formula & space group & system & theory & calculated Eg (direct) [eV] & observed \\
\hline
SnSiO4(010) surface & Cmmm & 6.5 Å thick film & DFT-PBE & 1.546 & - \\
4H-SiC(10-10) surface & P6_3mc & H-terminated 10.7 Å slab & DFT-PBEsol & 2.460 & bulk SiC (3C, F-43m): smallest direct gap 6.0 eV (298 K) \\